First-principles data

Task: estimate the r2SCAN with HSE06's shift result for amorphous 50.4Al2O3–37.6SiO2–12HfO2 (mol%) (remark: a learned potential made the glass).
Answer: theoretical Tauc gap 6.06 eV and real part of the refractive index at 633 nm 1.662

Task: estimate the r2SCAN meta-GGA result for Co63Si19P18 metallic glass (remark: a learned potential made the glass).
Answer: dens. 7.271 g/cm^3, average number of nearest neighbors per atom 11.4, bond length (mean) 2.462 Å and E_form -0.238 eV/atom

Q: What does r2SCAN with HSE06's shift give for amorphous Sn12Sb10Te52S26 (remark: a learned potential made the glass)?
A: The real part of the refractive index at 1550 nm is 4.609.

Q: What does r2SCAN with HSE06's shift give for a-Sb38As25Se37 (remark: a learned potential made the glass; this method failed a lab check: Tauc gap, between like materials)?
A: The theoretical Tauc gap is 0.861 eV.

Task: estimate the r2SCAN+rVV10 result for a-Ge30As29Se41 (remark: a learned potential made the glass).
Answer: dens. 4.583 g/cm^3, elastic modulus 26.5 GPa, average number of nearest neighbors per atom 2.88, bond length (mean) 2.434 Å and E_form -0.0829 eV/atom

Task: estimate the r2SCAN+rVV10 result for amorphous 61.3ZrO2–15.6Ta2O5–16.2HfO2–6.9SrO (mol%) (remark: a learned potential made the glass).
Answer: dens. 6.724 g/cm^3, elastic modulus 114 GPa, average cation coordination 6.34, bond length (mean) 2.128 Å and E_form -3.47 eV/atom

Q: What does r2SCAN meta-GGA give for a-Si0.81B0.19O0.377N1.019 (remark: a learned potential made the glass)?
A: The low-frequency dielectric constant is 6.90.

Task: estimate the r2SCAN with HSE06's shift result for a-Sb41Ga15Si13Te31 (remark: a learned potential made the glass; this method failed a lab check: Tauc gap, between like materials).
Answer: theoretical Tauc gap 0.505 eV

Q: What does r2SCAN+rVV10 give for amorphous 64.8HfO2–13.6Al2O3–21.6MgO (mol%) (remark: a learned potential made the glass)?
A: The dens. is 7.274 g/cm^3, the elastic modulus is 159 GPa, the average cation coordination is 5.68, the bond length (mean) is 2.034 Å and the E_form is -3.50 eV/atom.

Task: estimate the r2SCAN meta-GGA result for amorphous 68.4SnO2–19.7Al2O3–11.8In2O3 (mol%) (remark: a learned potential made the glass).
Answer: low-frequency dielectric constant 14.3

Task: estimate the r2SCAN+D3 result for a-As20Se48S32 (remark: a learned potential made the glass).
Answer: E_form 0.0333 eV/atom

Task: estimate the r2SCAN+rVV10 result for amorphous 63.6SnO2–11In2O3–20.8SiO2–4.6Al2O3 (mol%) (remark: a learned potential made the glass).
Answer: dens. 5.737 g/cm^3, elastic modulus 105 GPa, average cation coordination 5.44, bond length (mean) 2.012 Å and E_form -2.06 eV/atom

Task: estimate the r2SCAN with HSE06's shift result for amorphous 46In2O3–41.3SnO2–12.7Ga2O3 (mol%) (remark: a learned potential made the glass).
Answer: real part of the refractive index at 633 nm 2.101

Q: What does r2SCAN with HSE06's shift give for a-Si29Se71 (remark: a learned potential made the glass; this method failed a lab check: Tauc gap, between like materials)?
A: The theoretical Tauc gap is 2.18 eV.

Q: What does r2SCAN+rVV10 give for a-Si79H15N6 (2.151 g/cm3) (remark: a learned potential made the glass)?
A: The elastic modulus is 92.4 GPa, the average number of nearest neighbors per atom is 3.91, the bond length (mean) is 2.296 Å, the E_form is 0.142 eV/atom and the pressure (p) is -0.20 GPa.

Task: estimate the r2SCAN meta-GGA result for Fe56B31Sc13 metallic glass (remark: a learned potential made the glass).
Answer: dens. 6.065 g/cm^3, average number of nearest neighbors per atom 11.6, bond length (mean) 2.490 Å and E_form -0.107 eV/atom

Task: estimate the a learned potential result for amorphous Si57Ta23Al20 oxide.
Answer: dens. 3.389 g/cm^3, atomic number density ρ_0 64.59 atoms/nm³ and mean coordination of the cations 4.252

Task: estimate the r2SCAN with HSE06's shift result for amorphous Zn51Sn33Mg16 oxide (remark: a learned potential made the glass).
Answer: real part of the refractive index at 633 nm 2.021

Task: estimate the r2SCAN meta-GGA result for amorphous 24.2Y2O3–38.5HfO2–37.3ZrO2 (mol%) (remark: a learned potential made the glass).
Answer: low-frequency dielectric constant 22.2

Q: What does r2SCAN with HSE06's shift give for a-Si0.85Mg0.15O1.368N0.321 (remark: a learned potential made the glass)?
A: The theoretical Tauc gap is 6.07 eV and the real part of the refractive index at 633 nm is 1.602.

Q: What does r2SCAN with HSE06's shift give for a-Zr0.58Hf0.27La0.15O1.216N0.473 (remark: a learned potential made the glass)?
A: The theoretical Tauc gap is 3.46 eV and the real part of the refractive index at 633 nm is 2.375.

Task: estimate the r2SCAN with HSE06's shift result for amorphous 67.5SiO2–32.5Al2O3 (mol%) (remark: a learned potential made the glass).
Answer: theoretical Tauc gap 6.22 eV and real part of the refractive index at 633 nm 1.551

Q: What does r2SCAN+rVV10 give for amorphous 64.9Y2O3–24.6HfO2–10.5Al2O3 (mol%) (remark: a learned potential made the glass)?
A: The dens. is 5.652 g/cm^3, the elastic modulus is 126 GPa, the average cation coordination is 6.10, the bond length (mean) is 2.224 Å and the E_form is -3.76 eV/atom.

Q: What does r2SCAN+rVV10 give for amorphous 77.3ZnO–22.7Ga2O3 (mol%) (remark: a learned potential made the glass)?
A: The dens. is 5.289 g/cm^3, the elastic modulus is 89.6 GPa, the average cation coordination is 4.21, the bond length (mean) is 1.940 Å and the E_form is -1.73 eV/atom.